DFT results

AlB4N4P (space group R3m), +2.4% shear strain between [11-20] and [1-100] by r2SCAN (remark: without LO-TO splitting) -> top zone-centre optical mode 1156 1/cm